Formula & Space group & System & Functional & Remark & Result \\
\hline
BaSr3Hf4O12 & P4/mmm, no. 123 & - & G0W0+BSE & - & BSE refractive index at 589 nm 2.021 \\
MgHfIrRh & F-43m & - & LDA & - & density of states within about 0.2 eV of the Fermi energy 0.221 states/eV per atom; mean magnitude of the group velocity on the Fermi surface 4.363 10⁵ m/s; Hill shear modulus 79.38 GPa; Young's modulus (Voigt–Reuss–Hill average) 210.5 GPa; elastic stiffness coefficient c11 276.0 GPa; elastic stiffness coefficient c12 164.6 GPa \\
RbAu3Si & R3m & +1% biaxial strain in the (11-20) plane & LDA & - & E_strain -2.430 meV atom⁻¹; mean in-plane stress (negative in compression) -0.542 GPa \\
Y3SiC & Pm-3m, no. 221 & - & PBEsol & - & enthalpy of formation -0.5 eV atom⁻¹ \\
ZrPb2S3Se3 & P3m1, no. 156 & - & rMS-RPBEl & doubtful: it includes the strain energy of another functional's geometry & enthalpy of formation -0.4 eV atom⁻¹ \\
Pb2HgO2I2 & C2/m, no. 12 & - & r²SCAN+rVV10 & - & enthalpy of formation -1.0 eV atom⁻¹ \\
CaY2Pt3 & P4/mmm, no. 123 & lattice fixed to that of CaSc2Pt3 & r²SCAN & - & density of states within about 0.2 eV of the Fermi energy 0.409 states/eV per atom; direction-averaged ωp 6.827 eV; Drude plasma frequency for light polarized in the basal plane 6.791 eV; bare c-axis plasma frequency ωp,c 6.899 eV; orientationally averaged ρλ figure of merit 9.922 10⁻¹⁶ Ω m²; ρ0λ within the basal plane 9.916 10⁻¹⁶ Ω m² \\
TiWS3Se & P3m1, no. 156 & - & RPA@r²SCAN & - & enthalpy of formation -1.1 eV atom⁻¹ \\
La2PdIrMg4 & Amm2, no. 38 & lattice fixed to that of La2PdIrIn4 & r²SCAN & without LO-TO splitting & highest phonon wavenumber at q = 0 (without LO–TO splitting) 279 1/cm \\
Ga3AlPSb3 & Pmm2, no. 25 & - & mTASK & - & theoretical smallest valence-to-conduction band gap at the same k-point 0.960 eV \\
KRbLaBiSe4 & P2/m, no. 10 & - & r²SCAN+D3(BJ)-ATM & doubtful & CBM effective mass 0.37 m_0 \\
CsK4CuO2Se & P4/mmm & +0.75% uniaxial strain along [001] & r²SCAN & - & lowest optical phonon frequency at Γ (imaginary shown as negative) 51.56 1/cm; average ε∞ 3.192; long-wavelength index of refraction (isotropic average) 1.787 \\